Calculated properties

## chalcopyrite copper aluminum disulfide
HSE06's gap, shifted by Allen-Heine-Cardona theory (r2SCAN) and a learned potential's expansion (of a structure that only it relaxed) results
band gap at 300 K using r2SCAN phonons: 3.02 eV